Simulation summary

Within r²SCAN, a random solid solution of CuIn$_{0.233}$Sc$_{0.767}$O$_{2}$ (space group No. 166) is found to have a mixing energy of 10.8 meV/atom, an interaction parameter of 0.242 eV per shared site, a density of 5.03 g/cm³ and a volume above Vegard's law of 0.2 %.
Within HSE, the (110) face of ordered Hg$_{0.125}$Cd$_{0.875}$Te (space group No. 216) (outermost layer Cd$_{4}$Te$_{4}$, subsurface HgCd$_{3}$Te$_{4}$, from the bulk band edges) is found to have an ionization potential of 5.66 eV.
The (011) face of Cu$_{2}$S$_{4}$Ti (space group No. 74) (outermost layer half a plane of CuTi$_{2}$, subsurface 3 S) was studied in r²SCAN, where its surface energy equals 0.49 J/m².
The (101) face of B19 PdTi (space group No. 51) (outermost layer Ti, subsurface Ti and, on the other side, outermost layer Pd, subsurface Pd) was studied in r²SCAN, where its mean surface energy equals 1.94 J/m² and its mean tensile surface stress averaged over directions equals 0.6 N/m.